Calculated properties

Q: What does PBE give for GaScO$_3$ (space group No. 155)?
A: The volume is 11.1 Å³ per atom.